Computed values

## Nb$_{3}$S in C2, zirconium-on-niobium substitution (Zr$_{Nb}$) (4-fold site), 1 in 24
SOGGA results
remark: doubtful: it includes the strain energy of another functional's geometry
substitution energy: -0.39 eV

## zirconium monogermanide(110) surface in Pnma, 3.4 Å film
r²SCAN+D3(BJ) results
surface formation energy: 1.82 J/m^2